Compound  Functional  Remark  Thermochemical threshold energy at 0 K [eV]
the gas-phase dissociative ionization e⁻ + ZnClI → ZnCl⁺ + I + 2 e⁻  ωB97M-V//ωB97X-D3(BJ)  not checked against measurements  12.07